{"formula": "orthorhombic MgZnPtO4", "sg": "Imma", "xc": "r2SCAN + spin-orbit coupling", "intrinsic σ/τ at 900 K [×10¹⁸ per Ω m s]": 0.0011}
{"formula": "ScIrSi", "sg": "Pnma", "xc": "HSE06 + spin-orbit coupling", "intrinsic σ/τ at 300 K [×10¹⁸ per Ω m s]": 24, "intrinsic σ/τ at 600 K [×10¹⁸ per Ω m s]": 28, "intrinsic σ/τ at 900 K [×10¹⁸ per Ω m s]": 33}
{"formula": "orthorhombic ZnAs", "xc": "HSE06 + spin-orbit coupling", "intrinsic σ/τ at 600 K [×10¹⁸ per Ω m s]": 0.0014, "intrinsic σ/τ at 900 K [×10¹⁸ per Ω m s]": 0.046}
{"formula": "AgBi2InS5", "sg": "Cmc21", "xc": "r2SCAN + spin-orbit coupling", "remark": "The undoped crystal's own electrons and holes change the coefficient by 10 μV/K or more up to 10¹⁸ per cm³ at 900 K, and the second set's often at heavier doping and lower temperature too. Those values hang on the gap, and on giving electrons and holes the same relaxation time. r2SCAN usually makes a gap too narrow. HSE06 gives these bands a gap of 1.51 eV", "conductivity-to-relaxation-time ratio (undoped, a direction, 600 K) [×10¹⁸ per Ω m s]": 0.0011, "conductivity-to-relaxation-time ratio (undoped, a direction, 900 K) [×10¹⁸ per Ω m s]": 0.044, "σ_b/τ (undoped, 600 K) [×10¹⁸ per Ω m s]": 0.00011, "σ_b/τ (undoped, 900 K) [×10¹⁸ per Ω m s]": 0.0043, "ratio of c-axis electrical conductivity to relaxation time at 600 K without doping [×10¹⁸ per Ω m s]": 0.00018, "ratio of c-axis electrical conductivity to relaxation time at 900 K without doping [×10¹⁸ per Ω m s]": 0.0055}
{"formula": "monoclinic BiInTe3", "sg": "P2_1/m", "xc": "HSE06 + spin-orbit coupling", "intrinsic σ/τ at 300 K [×10¹⁸ per Ω m s]": 0.020, "intrinsic σ/τ at 600 K [×10¹⁸ per Ω m s]": 0.57, "intrinsic σ/τ at 900 K [×10¹⁸ per Ω m s]": 2.0}
{"formula": "tetragonal BaCu2O2", "sg": "I4_1/amd", "xc": "r2SCAN + spin-orbit coupling", "conductivity-to-relaxation-time ratio (undoped, a direction, 900 K) [×10¹⁸ per Ω m s]": 0.00072, "ratio of c-axis electrical conductivity to relaxation time at 900 K without doping [×10¹⁸ per Ω m s]": 0.00034}
{"formula": "orthorhombic SrSnOTe", "sg": "Pnma", "xc": "r2SCAN + spin-orbit coupling", "intrinsic σ/τ at 600 K [×10¹⁸ per Ω m s]": 5e-05, "intrinsic σ/τ at 900 K [×10¹⁸ per Ω m s]": 0.0052}
{"formula": "chalcopyrite CuInS2", "sg": "I-42d", "xc": "HSE06 + spin-orbit coupling", "conductivity-to-relaxation-time ratio (undoped, a direction, 900 K) [×10¹⁸ per Ω m s]": 0.0051, "ratio of c-axis electrical conductivity to relaxation time at 900 K without doping [×10¹⁸ per Ω m s]": 0.0047}
{"formula": "tetragonal ZnGa2Te4", "sg": "P-42m", "xc": "HSE06 + spin-orbit coupling", "intrinsic σ/τ at 600 K [×10¹⁸ per Ω m s]": 0.00011, "intrinsic σ/τ at 900 K [×10¹⁸ per Ω m s]": 0.0079}
{"formula": "tetragonal In3AlSb4", "sg": "I-42m", "xc": "HSE06 + spin-orbit coupling", "conductivity-to-relaxation-time ratio (undoped, a direction, 600 K) [×10¹⁸ per Ω m s]": 0.0050, "conductivity-to-relaxation-time ratio (undoped, a direction, 900 K) [×10¹⁸ per Ω m s]": 0.072, "ratio of c-axis electrical conductivity to relaxation time at 600 K without doping [×10¹⁸ per Ω m s]": 0.0047, "ratio of c-axis electrical conductivity to relaxation time at 900 K without doping [×10¹⁸ per Ω m s]": 0.066}
{"formula": "orthorhombic TaPtTe5", "sg": "Cmcm", "xc": "r2SCAN + spin-orbit coupling", "remark": "The undoped crystal's own electrons and holes change the coefficient by 10 μV/K or more up to 10²¹ per cm³ at 300 K, up to 10²¹ at 600 K and up to 10²¹ at 900 K, and the second set's often at heavier doping and lower temperature too. Those values, of which some even have their sign reversed, hang on the overlap, and on giving electrons and holes the same relaxation time. r2SCAN can close a real gap", "ratio of c-axis electrical conductivity to relaxation time at 300 K without doping [×10¹⁸ per Ω m s]": 130, "ratio of c-axis electrical conductivity to relaxation time at 600 K without doping [×10¹⁸ per Ω m s]": 130, "ratio of c-axis electrical conductivity to relaxation time at 900 K without doping [×10¹⁸ per Ω m s]": 130}
{"formula": "orthorhombic Ca2MgAs2", "sg": "Cmc2_1", "xc": "r2SCAN + spin-orbit coupling", "intrinsic σ/τ at 900 K [×10¹⁸ per Ω m s]": 0.00042}